Formula & Symmetry & Theory & Reflectivity at 450 nm [%] & Reflectivity at 550 nm [%] & Reflectivity at 633 nm [%] & Reflectivity at 650 nm [%] \\
\hline
monoclinic RuOF & P21/c & DFT-r2SCAN & 29 & 34 & 37 & 38 \\
tetragonal TiCu2Zn & P4/mmm & DFT-r2SCAN & 47 & 42 & 48 & 51 \\
hexagonal Y3Mg3PdPt2 & P-62m & DFT-r2SCAN & 49 & 59 & 57 & 57 \\
monoclinic La3Ni3In8 & C2/m & DFT-r2SCAN & 54 & 55 & 57 & 58 \\
WCoRu2 & P4/mmm & DFT-r2SCAN & 67 & 68 & 69 & 69 \\
CaAg2Zn4 & I4/mmm & DFT-r2SCAN & 57 & 50 & 57 & 59 \\
monoclinic Sr2GeAsP & P21/m & r2SCAN+rVV10 & 31 & 35 & 38 & 39 \\
orthorhombic Rh2CuAl3 & Cmmm & DFT-r2SCAN & 36 & 47 & 53 & 54 \\
orthorhombic TaCo5 & Cmmm & DFT-r2SCAN & 61 & 60 & 59 & 60 \\
tetragonal ScMg2Bi & P4/mmm & DFT-r2SCAN & 48 & 54 & 51 & 52 \\
V2WFe & Pmma & DFT-r2SCAN & 56 & 57 & 61 & 61 \\
tetragonal Sr2Ag4SnBi3 & P-4m2 & r2SCAN+rVV10 & 43 & 41 & 42 & 43 \\
tetragonal TiPd4In3 & P4/mmm & DFT-r2SCAN & 55 & 59 & 58 & 57 \\
NiSb3 & Im-3 & DFT-r2SCAN & 54 & 57 & 60 & 61 \\
monoclinic FrInBi2 & C2/c & r2SCAN+rVV10 & 45 & 44 & 41 & 40 \\
Hf6PtZn5 & Immm & DFT-r2SCAN & 53 & 54 & 55 & 56 \\
SrCu2Zn5 & Immm & DFT-r2SCAN & 73 & 80 & 81 & 82 \\
cubic UIr2 & Fd-3m & DFT-r2SCAN & 60 & 63 & 63 & 63 \\
Ba8PdPt3 & R-3m & r2SCAN+rVV10 & 24 & 42 & 40 & 42 \\
La3YAu4 & P4/mmm & DFT-r2SCAN & 45 & 66 & 56 & 56 \\
Ba5SiAt4 & I4/m & r2SCAN+rVV10 & 17 & 20 & 24 & 26 \\
monoclinic Na2HfSnTe4 & P2/m & r2SCAN+rVV10 & 33 & 31 & 37 & 39 \\
rhombohedral CaScIn4O8 & R3m & DFT-r2SCAN & 9 & 8 & 4 & 4 \\
Mg2PtCu & P4/mmm & DFT-r2SCAN & 69 & 71 & 72 & 72 \\
tetragonal Nb4CrRu3 & P4/mmm & DFT-r2SCAN & 58 & 58 & 61 & 61 \\
MnRh5Al4 & P4/mmm & DFT-r2SCAN & 46 & 51 & 53 & 53 \\
hexagonal Ca2Mg6Sn3 & P-62m & DFT-r2SCAN & 62 & 56 & 54 & 53 \\
orthorhombic LaRuCu & Imma & DFT-r2SCAN & 58 & 56 & 59 & 60 \\
tetragonal Y2AgZn4Al3 & P-4m2 & DFT-r2SCAN & 51 & 52 & 52 & 52 \\
SrNiAuGa2 & P4/nmm & DFT-r2SCAN & 58 & 60 & 69 & 69 \\
cubic ScMnRhPd & F-43m & DFT-r2SCAN & 40 & 44 & 54 & 56 \\
Sr2PtAuP2 & P-6m2 & DFT-r2SCAN & 33 & 41 & 34 & 32 \\